Calculated properties

At the rVV10 level, trigonal NaLiNb2S4 (P-3m1, No. 164) shows a C13 of 36.25 GPa, a C33 of 134.0 GPa, a C44 of 43.24 GPa, a polycrystalline Poisson's ratio ν (Hill average) of 0.230, a v_L (polycrystal) of 5.997 km/s and a polycrystalline transverse sound velocity of 3.552 km/s.
At the DFT-PBEsol level, rhombohedral Li6UO6 (R-3m, No. 166) (+3% uniaxial strain along [1-100]) shows a total energy per atom referenced to zero strain of 3.255 meV per atom and a uniaxial normal stress (compression negative) of 3.152 GPa.